Calculated properties

When an ordered alloy with Al on 1 of 4 Ga sites in GaN [P63mc, #186] (hexagonal wurtzite, P3m1-symmetric Ga3AlN4 cell with no net charge, containing pure Al (0001) atomic layers) is calculated with DFT-r2SCAN, the average lattice constant a (per host unit cell) is 3.166 Å, the average c-axis length normalized to the host unit cell is 5.145 Å and the volume change per Al atom relative to the pure host is -2.0 Å³. When an ordered alloy with B on 1 of 2 Al sites in AlN [P63mc, #186] (hexagonal wurtzite, P3m1-symmetric AlBN2 cell with no net charge, containing pure B (0001) atomic layers) is calculated with DFT-r2SCAN, the average lattice constant a (per host unit cell) is 2.858 Å, the average c-axis length normalized to the host unit cell is 4.646 Å and the volume change per B atom relative to the pure host is -8.7 Å³. When an ordered alloy with Cd on 1 of 8 Ga sites in GaAs [F-43m, #216] (neutral Ga7CdAs8 supercell, space group F-43m) is calculated with DFT-PBEsol, the average lattice constant a (per host unit cell) is 5.705 Å. We ran DFT-PBEsol on an ordered alloy with C on 1 of 32 Si sites in Si [Fd-3m, #227] (neutral Si31C supercell, space group I-43m) and found that its average lattice constant a (per host unit cell) is 5.364 Å. We ran DFT-r2SCAN on an ordered alloy with Ti on 1 of 16 Ge sites in Ge [Fd-3m] (neutral Ge15Ti cell of symmetry F-43m) and found that its average lattice constant a (per host unit cell) is 5.717 Å and its volume change per Ti atom relative to the pure host is 7.1 Å³. When an ordered alloy with C on 1 of 8 P sites in InP [F-43m] (neutral In8P7C cell of symmetry F-43m) is calculated with DFT-PBEsol, the average lattice constant a (per host unit cell) is 5.770 Å.